{"compound": "bare Al(111) surface", "system": "ordered monolayer of the phosphonic acid C10H6F17O3P (R-PO(OH)2 → RPO3* + H2, R = 1H,1H,2H,2H-perfluorodecyl), 3.63 molecules/nm², 1 per cell", "method": "BEEF-vdW on rev-vdW-DF2 geometries", "remark": "this kind of calculation missed its lab check; such changes were mostly too negative; a thicker slab binds a little more weakly", "change in work function on coating [eV]": 1.08}
{"compound": "hydroxylated alpha-phase Al2O3 (1-102) carrying terminal OH at 4.1 nm⁻² and bridging OH at 4.1 nm⁻²", "system": "ordered monolayer of the aminosilane C12H29NSi (O-H* + R-SiMe2(NMe2) → O-SiMe2R* + HNMe2, R = octyl), 2.05 molecules/nm², 1 per cell", "method": "BEEF-vdW on rev-vdW-DF2 geometries", "remark": "this kind of calculation missed its lab check; such changes were mostly too negative", "change in work function on coating (the step in the vacuum level, with no band bending) [eV]": 0.19}
{"compound": "rutile TiO2, clean (110) surface", "system": "ordered monolayer of the phosphonic acid C12H11O3P (R-PO(OH)2 → RPO3H* + H*, R = biphenyl-4-yl, H* on a surface anion), 3.49 molecules/nm², 2 per cell", "method": "r2SCAN+rVV10 on rev-vdW-DF2 geometries", "remark": "this kind of calculation missed its lab check; sensitive to the slab's thickness; such changes were mostly too negative; protons moved, so the layer isn't quite the equation's product", "change in work function on coating (the step in the vacuum level, with no band bending) [eV]": -1.82}
{"compound": "rutile GeO2, clean (110) surface", "system": "ordered monolayer of the alcohol C12H26O (R-OH → RO* + H*, R = dodecyl, H* on a surface anion), 3.74 molecules/nm², 2 per cell", "method": "rev-vdW-DF2", "remark": "this kind of calculation missed its lab check; sensitive to the slab's thickness; such changes were mostly too negative; protons moved, so the layer isn't quite the equation's product", "change in work function on coating (the step in the vacuum level, with no band bending) [eV]": -2.29}
{"compound": "bare monoclinic HfO2(001)", "system": "ordered monolayer of the thiol C6HF5S (R-SH → RS* + H*, R = pentafluorophenyl, H* on a surface anion), 1.9 molecules per nm², 1 per cell", "method": "rev-vdW-DF2", "remark": "this kind of calculation missed its lab check; such changes were mostly too negative; the surface may rebuild to a lower form; the reference surface relaxed to a lower form", "change in work function on coating (the step in the vacuum level, with no band bending) [eV]": 0.43}
{"compound": "bare W(110) surface", "system": "ordered monolayer of the thiol C11H25NS (R-SH → RS* + ½ H2, R = 11-aminoundecyl), 4.72 molecules/nm², 1 per cell", "method": "rev-vdW-DF2", "remark": "this kind of calculation missed its lab check; such changes were mostly too negative", "change in work function on coating [eV]": -3.05}
{"compound": "clean (110) facet of NiAl", "system": "ordered monolayer of the thiol C7H8S (R-SH → RS* + ½ H2, R = benzyl), 3.46 molecules/nm², 2 per cell", "method": "r2SCAN+rVV10 on rev-vdW-DF2 geometries", "remark": "this kind of calculation missed its lab check; such changes were mostly too negative", "change in work function on coating [eV]": -1.11}
{"compound": "bare Ag(111)", "system": "ordered monolayer of the carboxylic acid C12H25NO2 (R-COOH → RCOO* + ½ H2, R = 11-aminoundecyl), 3.97 molecules per nm², 2 per cell", "method": "r2SCAN+rVV10 on rev-vdW-DF2 geometries", "remark": "this kind of calculation missed its lab check; such changes were mostly too negative", "change in work function on coating [eV]": -0.91}